First-principles data

Crystal & Symmetry & Case & Theory & Remark & Result \\
\hline
Li4Hf2TaV intermetallic & Pmm2, no. 25 & superlattice with 2/2 periodicity & PBEsol & - & density 7.228 g/cm³; mean distance to the nearest neighbour 2.714 Å; lattice constant a 2.818 Å; lattice constant b 21.11 Å; lattice constant c 4.763 Å; mean distance from Ta to its 12 nearest neighbours 2.944 Å \\
ordered GaTe0.5Se0.5 & - & nanosheet, 2L, θ = 180°, Te atop Ga & r²SCAN+rVV10 & - & calculated band gap 1.27 eV \\
Ru2IrCo intermetallic & I4/mmm, no. 139 & - & PBE & - & lattice constant a 3.723 Å; lattice constant c 7.608 Å; density 14.28 g/cm³; mean distance to the nearest neighbour 2.632 Å; mean distance from Co to its 12 nearest neighbours 2.652 Å \\
WSTe & - & nanosheet & PBE+D3(BJ) & doubtful & ionization energy 4.36 eV \\
ordered ReMoSSe2.5Te0.5 & P3m1, no. 156 & superlattice with 2/2 periodicity & MS2 & doubtful: it includes the strain energy of another functional's geometry & energy of formation -0.35 eV/atom \\
ordered Zn0.25Cd0.25Hg0.5S0.5Te0.5 & P3m1, no. 156 & superlattice with 2/2 periodicity & PET-OMat-S (machine-learned potential) & - & volume 29.8 Å³/atom \\
HfTiZr2N4 & Pmm2 & 2 + 2 superlattice & optB88-vdW & - & density of states within about 0.4 eV of the Fermi level 0.289 states/eV per atom \\
ZrTiBr2 & - & sheet & LDA (VWN) & - & density of states within about 0.2 eV of the Fermi level 0.604 states/eV per atom \\